{"formula": "PdSe", "sg": "P42/m", "xc": "r²SCAN, with a core hole", "mean Pd 3d5/2 core-level binding energy from core-hole calculations [eV]": 336.11, "range of Pd 3d5/2 core-level binding energies across sites [eV]": 0.00}